Computed values

- germanium, complex of a single vacancy and H in an interstitial position, at the measured lattice, charge 0, spin 1/2, about Cs symmetry, nucleus: Ge with 4 Ge at 2.45 Å, 4.14 Å from the atom with the most spin: r²SCAN on HSE06 geometries (remark: probably depends on the cell's size; sensitive to the k-mesh; rough, as it's sensitive to the k-mesh; the isotropic part lacks core polarization) a_iso(⁷³Ge) -6.92 MHz, uniaxial part (A∥ − A_iso)/2 of the Ge-73 hyperfine tensor -2.06 MHz
- argutite (germanium(IV) oxide), complex of a N substitutional on O and a N substitutional on O, charge 0, spin 1, about C2h symmetry, nucleus: Ge with 5 O at 1.88 to 1.89 Å and 1 N at 1.94 Å, 1.94 Å from the atom with the most spin, mean of 2 alike: r²SCAN on HSE06 geometries (remark: the isotropic part lacks core polarization) a_iso(⁷³Ge) 7.23 MHz, uniaxial part (A∥ − A_iso)/2 of the Ge-73 hyperfine tensor 0.25 MHz